First-principles data

A slab cut parallel to the (001) plane of DyTiGe (ca. 8 Å thick, outermost dysprosium exchanged for scandium) was studied in PBEsol, where its mean distance to the nearest neighbour equals 2.798 Å, its height between the outermost atoms equals 4.673 Å and its distance from a replaced site to the nearest atom of the rest of the film equals 2.872 Å.
The (11-20) surface of Y2GaTe in R-3m (10.1 Å film) was studied in PBEsol, where its mean distance to the nearest neighbour equals 2.884 Å, its distance between the film's outermost nuclei equals 8.597 Å and its shortest distance between two atoms equals 2.763 Å.
Within r²SCAN, a LaIrSbO(100) slab in P4/nmm (8.4 Å thin film) is found to have a mean distance to the nearest neighbour of 2.434 Å, a distance between the film's outermost nuclei of 7.170 Å and a shortest distance between two atoms of 2.291 Å.
a LaAgInGa(110) slab in F-43m (12.6 Å thin film) was studied in r²SCAN, where its mean distance to the nearest neighbour equals 2.976 Å, its distance between the film's outermost nuclei equals 11.02 Å and its shortest distance between two atoms equals 2.824 Å.
The (101) surface of TaNb2O6 in P42/mnm (8.6 Å film) was studied in r²SCAN, where its mean distance to the nearest neighbour equals 1.940 Å, its distance between the film's outermost nuclei equals 7.949 Å and its shortest distance between two atoms equals 1.867 Å.
Within r²SCAN, a Pd3In(100) slab in Pmmn (9.2 Å thin film) is found to have a mean distance to the nearest neighbour of 2.776 Å, a distance between the film's outermost nuclei of 6.891 Å and a shortest distance between two atoms of 2.767 Å.
a MnFeAl(101) slab in P4/nmm (10.7 Å thin film) was studied in PBEsol, where its mean distance to the nearest neighbour equals 2.375 Å, its distance between the film's outermost nuclei equals 9.518 Å and its shortest distance between two atoms equals 2.270 Å.
A slab cut parallel to the (010) plane of FrLi2As (thickness ≈ 14 Å, indices referred to the ordered cell, In substituted for the outermost Li) was studied in PBEsol, where its mean distance to the nearest neighbour equals 2.884 Å, its height between the outermost atoms equals 14.03 Å and its distance from a replaced site to the nearest atom of the rest of the film equals 2.918 Å.
The (110) surface of Y5ScAl4 in P4/mmm (5.0 Å film) was studied in r²SCAN, where its mean distance to the nearest neighbour equals 3.072 Å, its distance between the film's outermost nuclei equals 3.413 Å and its shortest distance between two atoms equals 3.055 Å.
Within r²SCAN, a Ta5Mo4Co(110) slab in P4/mmm (9.0 Å thin film) is found to have a mean distance to the nearest neighbour of 2.658 Å, a distance between the film's outermost nuclei of 6.822 Å and a shortest distance between two atoms of 2.440 Å.
Within r²SCAN, the (010) surface of Sr3Au2Ga4 in C2/m (4.5 Å film) is found to have a mean distance to the nearest neighbour of 2.737 Å, a distance between the film's outermost nuclei of 2.853 Å and a shortest distance between two atoms of 2.550 Å.
The (010) surface of Ca2NiWO6 in P21/c (11.0 Å film) was studied in HSE06, where its mean distance to the nearest neighbour equals 1.955 Å, its distance between the film's outermost nuclei equals 10.45 Å and its shortest distance between two atoms equals 1.790 Å.
Within r²SCAN, the (110) surface of Mg2PtSn in P4/mmm (6.6 Å film) is found to have a mean distance to the nearest neighbour of 2.807 Å, a distance between the film's outermost nuclei of 4.833 Å and a shortest distance between two atoms of 2.595 Å.
a Cd2ZnSeTe2(010) slab in Cmc21 (11.4 Å thin film) was studied in HSE06, where its mean distance to the nearest neighbour equals 2.581 Å, its distance between the film's outermost nuclei equals 9.500 Å and its shortest distance between two atoms equals 2.336 Å.
a MgInBr3(001) slab in Pnma (15.1 Å thin film) was studied in r²SCAN, where its mean distance to the nearest neighbour equals 2.735 Å, its distance between the film's outermost nuclei equals 14.18 Å and its shortest distance between two atoms equals 2.601 Å.
a Mg2LaAu4Zn(10-10) slab in R-3m (6.5 Å thin film) was studied in r²SCAN, where its mean distance to the nearest neighbour equals 2.722 Å, its distance between the film's outermost nuclei equals 6.304 Å and its shortest distance between two atoms equals 2.569 Å.
Within PBEsol, a slab cut parallel to the (10-10) plane of Mg6MnGa2 (thickness ≈ 14 Å, indices referred to the ordered cell, In substituted for the outermost Ga) is found to have a mean distance to the nearest neighbour of 2.855 Å, a height between the outermost atoms of 12.13 Å and a distance from a replaced site to the nearest atom of the rest of the film of 2.897 Å.
A slab cut parallel to the (0001) plane of Li2NiO2 (ca. 10 Å thick, outermost lithium exchanged for silver) was studied in PBEsol, where its mean distance to the nearest neighbour equals 2.051 Å, its height between the outermost atoms equals 10.21 Å and its distance from a replaced site to the nearest atom of the rest of the film equals 2.463 Å.
Within r²SCAN, the (11-20) surface of BaLa2Pt in R-3m (4.2 Å film) is found to have a mean distance to the nearest neighbour of 3.197 Å, a distance between the film's outermost nuclei of 2.777 Å and a shortest distance between two atoms of 2.781 Å.
Within PBEsol, a Mn2Fe5Al(100) slab in I4/mmm (9.7 Å thin film) is found to have a mean distance to the nearest neighbour of 2.363 Å, a distance between the film's outermost nuclei of 8.124 Å and a shortest distance between two atoms of 2.295 Å.
Within r²SCAN, an YTaO4(110) slab in I41md (12.2 Å thin film) is found to have a mean distance to the nearest neighbour of 1.966 Å, a distance between the film's outermost nuclei of 11.82 Å and a shortest distance between two atoms of 1.832 Å.
a MnAu2Ag6(001) slab in C2/m (18.1 Å thin film) was studied in PBEsol, where its mean distance to the nearest neighbour equals 2.798 Å, its distance between the film's outermost nuclei equals 16.09 Å and its shortest distance between two atoms equals 2.736 Å.
Within r²SCAN, a TiRuSi(010) slab in Pnma (5.9 Å thin film) is found to have a mean distance to the nearest neighbour of 2.408 Å, a distance between the film's outermost nuclei of 4.340 Å and a shortest distance between two atoms of 2.351 Å.
The (110) surface of Nb2Sn3 in Cmce (11.2 Å film) was studied in r²SCAN, where its mean distance to the nearest neighbour equals 2.829 Å, its distance between the film's outermost nuclei equals 11.55 Å and its shortest distance between two atoms equals 2.746 Å.